Crystal, Symmetry, Case, Functional, Result
Y4GeS3, R-3m, -, r²SCAN+rVV10, incompressibility 87 GPa
GaAgTeSe, "I2_12_12_1, No. 24", -, HSE06, "calculated smallest direct band-gap energy E_g,dir 1.28 eV"
Al2ZnGeN4, "I-42m, No. 121", -, an optimally tuned hybrid with spin-orbit coupling, calculated VBM–CBM gap 4.71 eV
zirconium silicide Zr3Si2, "P4/mbm, No. 127", isolated Pd solute atom, r²SCAN, enthalpy of solution of Pd -0.35 eV; heat of solution of palladium at its solubility limit 0.70 eV; Pd-induced volume change per dopant atom 4.1 Å³